Calculated properties

Calculations on CaMgLaAg intermetallic [P4mm, no. 99] with PET-MAD-S 1.6 (machine-learned potential) (remark: without LO-TO splitting) yield a highest Γ-point phonon frequency of 196 cm^-1.